First-principles data

Compound & Space group & Case & Functional & Remark & Lowest antisite pair formation energy [eV] \\
\hline
Hg$_4$BeTe$_5$ & I$\bar{4}$, No. 82 & elements: metals & r2SCAN+rVV10 & - & 0.26 \\
Co$_6$Ga$_{19}$ & C2/m, No. 12 & - & DFT (r2SCAN) & another defect is cheaper & 0.86 \\
Al$_2$SnTe & I$\bar{4}$2d, No. 122 & - & DFT (r2SCAN) & - & 0.79 \\
La$_6$ZnSb$_{15}$ & Imm2, No. 44 & - & r2SCAN+rVV10 & another defect is cheaper & 1.17 \\